First-principles data

crystal	space group	system	theory	result
LaYRh6B2	P4/mmm	-	PBE	lattice constant a 4.239 Å; lattice constant c 8.487 Å
ordered YPtSn₀.₂₅Ge₀.₇₅	P4̄3m, cubic	-	PBEsol	volume 22.1 Å³ per atom
SnGeSi2O8	Cmm2	neutral Si vacancy (site 1 of 2), 24-atom cell	r2SCAN	theoretical widest gap near the Fermi level 3.147 eV; theoretical gap between filled and empty levels 0.000 eV
Hg₂AsI	R3m, rhombohedral	-	PBEsol	lattice constant a 4.501 Å; lattice constant c 22.83 Å